Simulation summary

We ran PBE+D3(BJ) on BiSb$_2$AsSeTe$_5$ (#8) and found that its ΔE$_{mix}$ vs. Cm BiSb$_3$SeTe$_5$ and Cm BiAs$_3$SeTe$_5$ is 13.34 meV atom⁻¹.